First-principles data

C dangling bond with three Si neighbors and an added O atom near the polar 4H-SiC/SiO2 interface, 0.9 Å into the 4H-SiC from interface 2, the C face, (000-1), of 4H-SiC against SiO2 by hybrid DFT (HSE06) (remark: one site in one model; a lower structure may be missing; the passivant also bonds to other atoms; this method missed its lab check) => thermodynamic transition level ε(0/-1) relative to the 4H-SiC valence band maximum 1.87 eV